DFT results

HSE06+D3 predicts that B2TeSeS2 [P-1] has a calculated band gap of 2.4 eV.